{"compound": "Ta2AsSe2", "space_group": "R3m, no. 160", "method": "r2SCAN+rVV10", "average volume per atom [Å^3/atom]": 20.0}
{"compound": "NaSbClF5", "space_group": "P1", "method": "DFT-HSE06", "calculated E_g^dir [eV]": 5.51}
{"compound": "Cs3MgP3H4O4", "space_group": "P21, no. 4", "method": "DFT-r2SCAN", "calculated density [g/cm^3]": 3.02, "ΔE vs. competing phases [meV atom⁻¹]": 61, "cohesive energy per atom [eV/atom]": 3.72}
{"compound": "Rh2CuGe", "space_group": "Fm-3m", "system": "interstitial H", "method": "DFT-r2SCAN", "single-atom hydrogen binding energy in the host [eV]": -0.91, "change in cell volume induced by one extra hydrogen atom [Å³]": 4.3, "M_tot(host cell + one H atom) − M_tot(host cell) [Bohr magnetons]": 0.00}